We ran PBEsol on the (110) surface of NaC in I41/acd (9.5 Å film) and found that its specific surface energy is 0.45 J/m². When CuPt-ordered In0.5Al0.5P (11-20) (8.1 Å film) is calculated with LAK, the valence band maximum below the vacuum level is 5.92 eV.